hydroxylated rutile SnO2(110), with 4.7 terminal OH and 4.7 bridging OH per nm², ordered monolayer of the silanetriol C18H40O3Si (O-H* + R-Si(OH)3 → O-Si(OH)2R* + H2O, R = octadecyl), 4.66 molecules per nm², 2 per cell by rev-vdW-DF2 (remark: this kind of calculation missed its lab check; sensitive to the slab's thickness; such changes were mostly too negative; the silanes aren't cross-linked) → change in work function on coating (the step in the vacuum level, with no band bending) 0.06 eV
clean Au(111) single-crystal surface, ordered monolayer of the carboxylic acid C12H25NO2 (R-COOH → RCOO* + ½ H2, R = 11-aminoundecyl), 3.92 molecules/nm², 2 per cell by r2SCAN+rVV10 on rev-vdW-DF2 geometries (remark: this kind of calculation missed its lab check; such changes were mostly too negative; without the herringbone reconstruction) → change in work function on coating -0.30 eV
pristine Ta-terminated θ-TaN (0001) surface, ordered monolayer of the phosphonic acid C6H7O3P (R-PO(OH)2 → RPO3H* + ½ H2, R = phenyl), 3.84 molecules/nm², 2 per cell by r2SCAN+rVV10 on rev-vdW-DF2 geometries (remark: this kind of calculation missed its lab check; such changes were mostly too negative; not every molecule is bonded to the surface; a ring has leant over, and binds through its carbons; a proton has passed between the heads, so the equation gives their average form) → change in work function on coating -0.38 eV
bare tetragonal SrTiO3(001), TiO2-ended, ordered monolayer of the thiol C8H18S (R-SH → RS* + H*, R = octyl, H* on a surface anion), 4.95 molecules/nm², 3 per cell by rev-vdW-DF2 (remark: this kind of calculation missed its lab check; such changes were mostly too negative; protons moved, so the layer isn't quite the equation's product) → change in work function on coating (the step in the vacuum level, with no band bending) -0.28 eV
α-Al2O3 (surface orientation (1-102), no adsorbates), ordered monolayer of the alcohol C10H5F17O (R-OH → RO* + H*, R = 1H,1H,2H,2H-perfluorodecyl, H* on a surface anion), 3.08 molecules/nm², 3 per cell by optB88-vdW on rev-vdW-DF2 geometries (remark: this kind of calculation missed its lab check; such changes were mostly too negative) → change in work function on coating (the step in the vacuum level, with no band bending) 0.25 eV
clean Ta(110) single-crystal surface, ordered monolayer of the sulfonic acid C6H6O3S (R-SO3H → RSO3* + ½ H2, R = phenyl), 5.21 molecules/nm², 2 per cell by optB88-vdW on rev-vdW-DF2 geometries (remark: this kind of calculation missed its lab check; such changes were mostly too negative; noisy by about 0.05 eV; a packing with broken molecules is lower, so the layer may not last) → change in work function on coating -2.79 eV
bare WC(0001), ending in W, ordered monolayer of the thiol C18H38S (R-SH → RS* + ½ H2, R = octadecyl), 3.9 molecules/nm², 2 per cell by BEEF-vdW on rev-vdW-DF2 geometries (remark: this kind of calculation missed its lab check; such changes were mostly too negative) → change in work function on coating -2.12 eV
bare ZrN(100), ordered monolayer of the phosphonic acid C8H19O3P (R-PO(OH)2 → RPO3H* + ½ H2, R = octyl), 3.18 molecules per nm², 1 per cell by rev-vdW-DF2 (remark: this kind of calculation missed its lab check; such changes were mostly too negative) → change in work function on coating 0.17 eV
bare monoclinic ZrO2(001), ordered monolayer of the carboxylic acid C13H26O2 (R-COOH → RCOO* + H*, R = dodecyl, H* on a surface anion), 2.48 molecules per nm², 2 per cell by r2SCAN+rVV10 on rev-vdW-DF2 geometries (remark: this kind of calculation missed its lab check; such changes were mostly too negative; the surface may rebuild to a lower form; includes a rearrangement of the surface) → change in work function on coating (the step in the vacuum level, with no band bending) -1.23 eV
pristine GaN(10-10), ordered monolayer of the phosphonic acid C6H2F5O3P (R-PO(OH)2 → RPO3H* + H*, R = pentafluorophenyl, H* on a surface anion), 3.04 molecules/nm², 1 per cell by optB88-vdW on rev-vdW-DF2 geometries (remark: this kind of calculation missed its lab check; such changes were mostly too negative; protons moved, so the layer isn't quite the equation's product) → change in work function on coating (the step in the vacuum level, with no band bending) 1.98 eV
clean Rh(111) single-crystal surface, ordered monolayer of the carboxylic acid C3H6O2 (R-COOH → RCOO* + ½ H2, R = ethyl), 4.02 molecules/nm², 1 per cell by rev-vdW-DF2 (remark: this kind of calculation missed its lab check; such changes were mostly too negative) → change in work function on coating -1.57 eV
pristine NiAl(110), ordered monolayer of the phosphonic acid C6H2F5O3P (R-PO(OH)2 → RPO3H* + ½ H2, R = pentafluorophenyl), 3.46 molecules/nm², 2 per cell by r2SCAN+rVV10 on rev-vdW-DF2 geometries (remark: this kind of calculation missed its lab check; such changes were mostly too negative) → change in work function on coating -0.52 eV
pristine AlN(10-10), ordered monolayer of the amine C8H19N (R-NH2 → RNH2*, R = octyl), 2.59 molecules/nm², 2 per cell by rev-vdW-DF2 (remark: this kind of calculation missed its lab check; such changes were mostly too negative; protons moved, so the layer isn't quite the equation's product) → change in work function on coating (the step in the vacuum level, with no band bending) -0.95 eV
pristine TiN(100), ordered monolayer of C6H6O (R-OH → RO* + ½ H2, R = phenyl), 3.74 molecules/nm², 1 per cell by rev-vdW-DF2 (remark: this kind of calculation missed its lab check; such changes were mostly too negative) → change in work function on coating 0.86 eV
clean Ir(111) single-crystal surface, ordered monolayer of the carboxylic acid C12H24O2 (R-COOH → RCOO* + ½ H2, R = undecyl), 4.49 molecules/nm², 2 per cell by BEEF-vdW on rev-vdW-DF2 geometries (remark: this kind of calculation missed its lab check; such changes were mostly too negative) → change in work function on coating -1.85 eV
H-capped Ge(111) (every first-layer Ge bearing a single H), ordered monolayer of the alkene C6H12 (Ge-H* + R-CH=CH2 → Ge-CH2CH2R*, R = butyl), 4.81 molecules/nm², 2 per cell by BEEF-vdW on rev-vdW-DF2 geometries (remark: this kind of calculation missed its lab check; such changes were mostly too negative) → change in work function on coating (the step in the vacuum level, with no band bending) -0.88 eV